Calculated properties

| Crystal | System | Method | Remark | Result |
|---|---|---|---|---|
| the aqueous cleavage of the Si-H bond of Si(GeH3)F2-H (a cluster model of SiGe) by water | 3 further explicit waters, in pure water, an alternative to the lowest path found, associative path | r2SCAN-D4/SMD//B3LYP-D4 | this method missed its lab check; rough, as a constrained structure stands in for a saddle | overall free-energy barrier ΔG‡ (25 °C, largest climb from the reactants or any earlier minimum) 46.2 kJ mol⁻¹ |
| aqueous cleavage of the Si-O bond of Si(OH)3-OAs(OH)2 (a cluster model of arsenic-doped oxide) by F⁻ | 3 further explicit waters, etchant at 1 mol/L, associative path | PBE0-D3(BJ)/SMD//B3LYP-D4 | this method missed its lab check | overall free-energy barrier ΔG‡ (25 °C, largest climb from the reactants or any earlier minimum) 44.4 kJ mol⁻¹; per-bond log10 TST rate (rate in s⁻¹) for 1 M etchant at T = 25 °C 5.0 |
| acid hydrolysis of the Si–N bond in the SiBN cluster model Si(NH2)3-NHBH2 by aqueous H3O⁺ | 3 further explicit waters, etchant at 1 mol/L, associative path | DLPNO-CCSD(T)/CBS//B3LYP-D4 plus ωB97M-V/SMD solvation | this method missed its lab check; probably overstates the barrier, as another protonated group would leave first; ωB97M-V's Si-N barriers are far below those from measured etch rates | overall free-energy barrier ΔG‡ (25 °C, largest climb from the reactants or any earlier minimum) 129.5 kJ mol⁻¹; per-bond log10 TST rate (rate in s⁻¹) for 1 M etchant at T = 25 °C -9.9 |
| the aqueous cleavage of the Ge-Ge bond of Ge(GeH3)(OH)2-GeH3 (a cluster model of germanium) by two HF | 3 further explicit waters, etchant at 1 mol/L, its parts already together, an alternative to the lowest path found, direct path with no adduct | ωB97M-V/SMD//B3LYP-D4 | this method missed its lab check; ωB97M-V's barriers for Ge and SiGe are far above those from measured etch rates | overall free-energy barrier ΔG‡ (25 °C, largest climb from the reactants or any earlier minimum) 147.0 kJ mol⁻¹ |
| the aqueous cleavage of the Si-C bond of Si(OSiH3)(OH)2-CH3 (a cluster model of a low-k organosilicate) by F⁻ | 3 further explicit waters, etchant at 1 mol/L, associative path | PBE0-D3(BJ)/SMD//B3LYP-D4 | this method missed its lab check | overall free-energy barrier ΔG‡ (25 °C, largest climb from the reactants or any earlier minimum) 163.1 kJ mol⁻¹; per-bond log10 TST rate (rate in s⁻¹) for 1 M etchant at T = 25 °C -15.8 |
| aqueous cleavage of the Sn-O bond of Sn(OH)3-OSi(OH)3 (a cluster model of a silicate of Sn) by acid hydrolysis with H3O⁺ | 3 further explicit waters, etchant at 1 mol/L, hydrolysis | PBE0-D3(BJ)/SMD//B3LYP-D4 | this method missed its lab check; the metal has fewer neighbors than in many solids, so may react far more easily than its film; the metal may hold too few waters; ωB97M-V's barriers on metals are below measured ones; forms with a further bridge, which can be much lower, were left out | overall free-energy barrier ΔG‡ (25 °C, largest climb from the reactants or any earlier minimum) 39.6 kJ mol⁻¹; per-bond log10 TST rate (rate in s⁻¹) for 1 M etchant at T = 25 °C 5.8 |
| the aqueous cleavage of the Si-N bond of Si(OH)3-NHSiH3 (a cluster model of silicon nitride) by water (helped by H2PO4⁻) | 3 further explicit waters, etchant at 1 mol/L, associative path | LC-ωPBE-D3(BJ)/SMD//B3LYP-D4 | this method missed its lab check; ωB97M-V's Si-N barriers are far below those from measured etch rates | overall free-energy barrier ΔG‡ (25 °C, largest climb from the reactants or any earlier minimum) 53.7 kJ mol⁻¹; per-bond log10 TST rate (rate in s⁻¹) for 1 M etchant at T = 25 °C 3.4 |
| wet-etch step in which H3PO4 in water breaks the Si-O bond of the SiO2 cluster model Si(OSiH3)2(OH)-OSiH3 | 3 further explicit waters, etchant at 1 mol/L, associative path | ωB97M-V/C-PCM//B3LYP-D4 | this method missed its lab check | overall free-energy barrier ΔG‡ (25 °C, largest climb from the reactants or any earlier minimum) 75.4 kJ mol⁻¹; per-bond log10 TST rate (rate in s⁻¹) for 1 M etchant at T = 25 °C -0.4 |
| the aqueous cleavage of the Si-O bond of Si(CH2Cl)(OH)2-OSiH3 (a cluster model of a low-k film or a silane's monolayer) by HF with H3O⁺ | 3 further explicit waters, etchant at 1 mol/L, its parts already together, an alternative to the lowest path found, associative path | ωB97M-V/C-PCM//B3LYP-D4 | this method missed its lab check; the vibrations don't confirm a saddle | overall free-energy barrier ΔG‡ (25 °C, largest climb from the reactants or any earlier minimum) 81.7 kJ mol⁻¹ |
| wet-etch step in which H3PO4 in water breaks the Si-O bond of the SiO2 cluster model Si(OH)3-OSi(OH)3 | 3 further explicit waters, etchant at 1 mol/L, associative path | ωB97M-V/C-PCM//B3LYP-D4 | this method missed its lab check | overall free-energy barrier ΔG‡ (25 °C, largest climb from the reactants or any earlier minimum) 69.2 kJ mol⁻¹; per-bond log10 TST rate (rate in s⁻¹) for 1 M etchant at T = 25 °C 0.7 |
| Si–Cl cleavage reaction of Si(OH)3-Cl with OH⁻ in water | 3 further explicit waters, etchant at 1 mol/L, direct path with no adduct | DLPNO-CCSD(T)/CBS//B3LYP-D4 plus ωB97M-V/SMD solvation | this method missed its lab check | overall free-energy barrier ΔG‡ (25 °C, largest climb from the reactants or any earlier minimum) 40.9 kJ mol⁻¹; per-bond log10 TST rate (rate in s⁻¹) for 1 M etchant at T = 25 °C 5.6 |
| aqueous-phase silicon–nitrogen bond scission by two HF in silicon nitride modeled as the Si(NH2)3-NHSiH3 cluster | 3 further explicit waters, etchant at 1 mol/L, its parts already together, an alternative to the lowest path found, associative path | ωB97M-V/SMD//B3LYP-D4 | this method missed its lab check; ωB97M-V's Si-N barriers are far below those from measured etch rates | overall free-energy barrier ΔG‡ (25 °C, largest climb from the reactants or any earlier minimum) 46.7 kJ mol⁻¹ |
| aqueous cleavage of the Ti-N bond of Ti(OH)3-NHTi(OH)3 (a cluster model of the oxidised surface of a nitride of Ti) by NH2OH (by its O) | 3 further explicit waters, etchant at 1 mol/L, a path on which the metal first binds the new group | ωB97M-V/C-PCM//B3LYP-D4 | this method missed its lab check; rough, as its top isn't a saddle; the metal has fewer neighbors than in many solids, so may react far more easily than its film; the metal may hold too few waters; ωB97M-V's barriers on metals are below measured ones; forms with a further bridge, which can be much lower, were left out | overall free-energy barrier ΔG‡ (25 °C, largest climb from the reactants or any earlier minimum) 33.2 kJ mol⁻¹; per-bond log10 TST rate (rate in s⁻¹) for 1 M etchant at T = 25 °C 7.0 |
| silicon oxidation by aqueous H2O2 in the cluster approximation (Si-Si bond of Si(SiH3)2(OH)-SiH3) | 3 further explicit waters, etchant at 1 mol/L, multistep oxidation | PBE0-D3(BJ)/SMD//B3LYP-D4 | this method missed its lab check | overall free-energy barrier ΔG‡ (25 °C, largest climb from the reactants or any earlier minimum) 89.8 kJ mol⁻¹; per-bond log10 TST rate (rate in s⁻¹) for 1 M etchant at T = 25 °C -2.9 |
| reaction of the F⁻ anion with GeF3–OGe(OH)3 (model compound for GeO2) that cleaves the Ge–O linkage in water | 3 further explicit waters, etchant at 1 mol/L, associative path | LC-ωPBE-D3(BJ)/SMD//B3LYP-D4 | this method missed its lab check | overall free-energy barrier ΔG‡ (25 °C, largest climb from the reactants or any earlier minimum) 36.5 kJ mol⁻¹; per-bond log10 TST rate (rate in s⁻¹) for 1 M etchant at T = 25 °C 6.4 |
| OH⁻ attack with Si–N bond breaking at the Si(NH2)2-NH site of a Si(NH2)2NH(SiH2NH)2 ring cluster representing silicon nitride in aqueous medium | 3 further explicit waters, etchant at 1 mol/L, associative path | LC-ωPBE-D3(BJ)/SMD//B3LYP-D4 | this method missed its lab check; ωB97M-V's Si-N barriers are far below those from measured etch rates | overall free-energy barrier ΔG‡ (25 °C, largest climb from the reactants or any earlier minimum) 66.3 kJ mol⁻¹; per-bond log10 TST rate (rate in s⁻¹) for 1 M etchant at T = 25 °C 1.2 |